Calculated properties

Calculations on Tc on Zr's site in monoclinic ZrO2 (P21/c) (charge +1, spin 1, about C1 symmetry, nucleus: Zr with 7 O at 2.04 to 2.28 Å, 3.43 Å from the atom with the most spin) with PBEsol on HSE06 geometries (remark: hardly checked against measurements for such a metal; the isotropic part lacks core polarization) yield an axial hyperfine parameter b of ⁹¹Zr (defined by A∥ = a + 2b) of -0.91 MHz.